DFT results

We ran r2SCAN on HSE06 geometries on Mn substituting for Ga in GaN (charge -1, spin 5/2, about C3v symmetry, nucleus: N with 3 Ga at 1.90 to 1.91 Å and 1 Mn at 2.07 Å, 2.07 Å from the atom with the most spin, mean of 3 alike) (remark: in a test radical the isotropic part was over 25% off the all-electron value) and found that its ¹⁴N isotropic hyperfine coupling constant is 2.11 MHz and its nitrogen-14 anisotropic hyperfine parameter (A∥ − a)/2 is 0.36 MHz.
We ran PBEsol on HSE06 geometries on a complex of O substituting for N and C substituting for Si in beta-Si3N4 (charge 0, spin 1/2, on the N site with 3 Si at a mean 1.73 Å, about Cs symmetry, nucleus: N with 1 C at 1.44 Å and 2 Si at 1.77 Å, 1.44 Å from the atom with the most spin) and found that its ¹⁴N isotropic hyperfine coupling constant is -3.12 MHz, its nitrogen-14 anisotropic hyperfine parameter (A∥ − a)/2 is 3.68 MHz and its local spin population from Voronoi analysis is 0.077 electrons.
We ran r2SCAN on HSE06 geometries on a complex of a Si vacancy and N substituting for C in 4H-SiC (4H polytype, charge 0, spin 3/2, on the hexagonal site of C and the quasi-cubic site of Si, about Cs symmetry, nucleus: N with 3 Si at 1.78 Å, part of the defect, 3.47 Å from the atom with the most spin) (remark: a state with opposed spins is lower; not HSE06's ground state; in a test radical the isotropic part was over 25% off the all-electron value) and found that its ¹⁴N isotropic hyperfine coupling constant is 2.65 MHz and its nitrogen-14 anisotropic hyperfine parameter (A∥ − a)/2 is 0.97 MHz.
We ran DD-PBE0 on HSE06 geometries on N on O's site next to a vacancy of O in Si2N2O (Cmc21) (charge +2, spin 1/2, about Cs symmetry, nucleus: N with 3 Si at 1.71 to 1.73 Å, 2.67 Å from the atom with the most spin, mean of 2 alike) and found that its ¹⁴N isotropic hyperfine coupling constant is 8.98 MHz, its nitrogen-14 anisotropic hyperfine parameter (A∥ − a)/2 is 2.84 MHz, its quadrupolar coupling constant CQ for nitrogen-14 is -2.01 MHz and its local spin population from Voronoi analysis is 0.048 electrons.
When a complex of a N vacancy and C substituting for N in AlN (charge +3, spin 1/2, about Cs symmetry, nucleus: N with 4 Al at 1.88 to 1.92 Å, 3.08 Å from the atom with the most spin, mean of 2 alike) is calculated with PBEsol on HSE06 geometries, the ¹⁴N isotropic hyperfine coupling constant is 4.12 MHz, the nitrogen-14 anisotropic hyperfine parameter (A∥ − a)/2 is 3.92 MHz, the quadrupolar coupling constant CQ for nitrogen-14 is 0.53 MHz and the local spin population from Voronoi analysis is 0.075 electrons.
When C substituting for N in zinc-blende BN (charge 0, spin 1/2, about C3v symmetry, nucleus: N with 4 B at 1.56 to 1.59 Å, 2.5 Å from the atom with the most spin, mean of 3 alike) is calculated with HSE06, the ¹⁴N isotropic hyperfine coupling constant is 6.72 MHz, the nitrogen-14 anisotropic hyperfine parameter (A∥ − a)/2 is 3.21 MHz, the quadrupolar coupling constant CQ for nitrogen-14 is 0.31 MHz, the EFG asymmetry (Vxx − Vyy)/Vzz is 0.14, the local spin population from Voronoi analysis is 0.051 electrons and the s contribution to the site's PAW-sphere spin magnetisation is 0.003 electrons.
When a N interstitial defect in monoclinic ZrO2 (P21/c) (charge +2, spin 1/2, about C1 symmetry, nucleus: N with 2 O at 1.35 to 1.36 Å and 3 Zr at 2.41 to 2.93 Å, part of the defect and with the most spin) is calculated with PBEsol on HSE06 geometries, the ¹⁴N isotropic hyperfine coupling constant is 26.0 MHz, the nitrogen-14 anisotropic hyperfine parameter (A∥ − a)/2 is 37.0 MHz, the quadrupolar coupling constant CQ for nitrogen-14 is 4.98 MHz and the local spin population from Voronoi analysis is 0.599 electrons.